Calculated properties

Q: What does r2SCAN give for Al<sub>8</sub>N<sub>2</sub>As<sub>4</sub>SbP in #42?
A: The enthalpy of formation is -0.56 eV/atom.

Q: What does PET-OMAD-S (machine-learned potential) give for InHg<sub>3</sub> in #59?
A: The enthalpy of formation is -0.02 eV/atom.

Q: What does LDA give for MoPI in P63mc?
A: The enthalpy of formation is -0.15 eV/atom.

Q: What does PBE give for MoSi2-type CuHf<sub>2</sub> in #139 (remark: doubtful: it includes the strain energy of another functional's geometry)?
A: The enthalpy of formation is -0.13 eV/atom.

Q: What does PBEsol give for WZr<sub>2</sub>Hf<sub>2</sub>C<sub>5</sub> in #166?
A: The enthalpy of formation is -0.78 eV/atom.

Q: What does PBEsol give for Ge<sub>3</sub>SnSi<sub>2</sub>N<sub>8</sub> in #6 (remark: doubtful)?
A: The enthalpy of formation is -0.38 eV/atom.

Q: What does PET-OMat-S+D3(BJ) (machine-learned potential) give for In<sub>2</sub>SeS in #187?
A: The enthalpy of formation is -0.54 eV/atom.

Task: estimate the PBEsol result for TaW2Mo2C5 in P3m1.
Answer: enthalpy of formation -0.24 eV/atom